DFT results

bare a-Al2O3, S atom (bonded to H and C, and to Al of the surface) of intact adsorbed EtSH, surface coverage 0.90 nm⁻²
functional: r2SCAN ΔSCF on r2SCAN+rVV10 geometries
remark: its lab check passed, but had no case like this; one small patch, and a learned potential made the glass; at best metastable, as a reacted form is lower
S 2p3/2 BE (vs. E_vac of the adsorbate-free surface, one-point calibration to experiment): 170.36 eV

Si(100)-(2×1), with one NH2 and one H on each dimer, and every NH2 on the same side of the row, S atom (in F4S, which has no bond to the surface; bonded to 4 F) of reacted SF6 (split into F4S (with no bond to the surface) and 2 × F (on Si)), coverage 0.85 per nm²
functional: PBEsol ΔSCF on r2SCAN+rVV10 geometries
remark: its lab check passed, but had no case like this; other products may be lower; less sure, as electrons probably drifted into a level that the hole pulls down; a charge-transfer final state, so the main line may lie higher
S 2p3/2 BE (vs. E_vac of the adsorbate-free surface, one-point calibration to experiment): 173.88 eV